First-principles data

Within r2SCAN+rVV10 with HSE06 band edges, InBiBa2Se5 (space group Cmc21) is found to have a p-type Fermi-level pinning energy relative to the valence band maximum of -0.22 eV and an n-type Fermi-level limit below the conduction band edge of -0.10 eV.
Within r2SCAN, a small hole polaron in Ag5YSr2S6 (space group C2/m) (remark: no self-trapped carrier was found) is found to have a self-trapping energy E_ST of 0.00 eV.
A Fe dopant on a Mg site in VMgCuO4 (space group Cmcm) was studied in r2SCAN with HSE06 band edges, where its ε(+1/0) − E_v equals 1.17 eV, its E_c − ε(+1/0) equals 1.47 eV, its ε(0/-1) − E_v equals 2.31 eV and its E_c − ε(0/-1) equals 0.33 eV.
Within r2SCAN, a (001) slab of ZrSc2N (space group Immm) (Sc termination above ZrN) is found to have a work function φ of 3.27 eV.
Within r2SCAN, a (201) slab of ZrP2S6 (space group P42/m) (S termination above S) is found to have a tensile surface stress τ averaged over in-plane directions of 0.0 N/m.
Within r2SCAN, a neutral missing Si atom in Cu16Mg6Si7 (space group Fm-3m) (Wyckoff 4a, (x, y, z) = (0, 0, 0), Si-rich chemical potentials) (remark: ends as Cu on Si's site beside a vacancy of Cu) is found to have a formation energy before relaxation of 1.91 eV and a change in net magnetic moment of 0.0 Bohr magnetons.
Within HSE06, interstitial Sb in orthorhombic Sb2S3 is found to have an ε(+3/+1) − E_v of 0.95 eV, an E_c − ε(+3/+1) of 0.88 eV, an ε(+1/-1) − E_v of 1.43 eV and an E_c − ε(+1/-1) of 0.41 eV.
Within r2SCAN on a learned potential's paths, Zn migration by the vacancy mechanism in ZnIn2SnO6 (space group R3) (charge: 2, path: the easiest) is found to have an activation energy for migration of 3.44 eV.